Calculated properties

| Crystal | Case | Theory | Remark | ¹⁷O NMR quadrupolar coupling parameter C_Q [MHz] |
|---|---|---|---|---|
| amorphous InGaZnO4 of low density (5.24 g/cm³) | O atom (bonded to 1 In and 2 Ga; 2.52 Å from the defect) at an O vacancy holding one H (charge -1; as H on metal; the missing O was bonded to 2 Ga and 1 Zn; nearest metals Ga at 1.4 Å, Ga at 1.4 Å, Zn at 1.9 Å, Ga at 3.8 Å and In at 3.8 Å) | LAK on r2SCAN geometries | such values missed their lab check; a learned potential made the glass; metals trap two of the electrons, and in HSE06 such forms are almost never as stable as charge +1 | 4.55 |